Task: estimate the a learned potential, quasi-harmonic to first order, on a structure that the potential relaxed and DFT didn't result for hafnium(IV) oxide [#14].
Answer: average linear thermal expansion coefficient at 300 K (machine-learning potential) 5.5 ×10⁻⁶ K⁻¹, MLIP-predicted mean CLTE, 300 K to 1000 K 6.7 ×10⁻⁶ K⁻¹, Grüneisen γ (300 K, ML potential) 1.20 and thermal pressure coefficient at 300 K from a machine-learning potential 3.23 MPa/K
Experimentally, HfO2 (phase not stated) has a linear thermal expansion coefficient of 6.5 10⁻⁶/K (technical insulator ceramic).